monoclinic InAgSeSO8 (Cm) by MS2 (remark: doubtful: it includes the strain energy of another functional's geometry) → mixing energy relative to AgInSe2O8 and AgInS2O8 in the C2/m structure 3.995 meV atom⁻¹